Computed values

r²SCAN predicts that Sr3Zn4Ga4 [#71] has a wavelength of the reflectance dip of 430 nm and a reflectance at the dip of 43 %. r2SCAN+rVV10 shifted to the HSE06 gap gives C22H27Cl2NSn [#5] a direct absorption edge (α = 1 μm⁻¹) of 5.29 eV, a computed optical absorption onset relative to Eg of 0.03 eV, a direct absorption edge (α = 10 μm⁻¹) of 5.49 eV, a direct absorption coefficient at 589 nm of 0.00 per μm and an ideal PCE at 0.5 μm absorber thickness (direct transitions only) of 0.0 %.